Simulation summary

InP (P6$_3$mc), wurtzite structure, in shear on (10-10) along [-12-10], other stresses relaxed | r2SCAN meta-GGA | length of the most stretched In–P bond at 17.5% shear strain: 2.611 Å | length of the most stretched In–P bond at 21% shear strain: 2.625 Å | length of the most stretched In–P bond at 24.5% shear strain: 2.639 Å | length of the most stretched In–P bond at 28% shear strain: 2.653 Å | length of the most stretched In–P bond at 31.5% shear strain: 2.666 Å | length of the most stretched In–P bond at 35% shear strain: 2.673 Å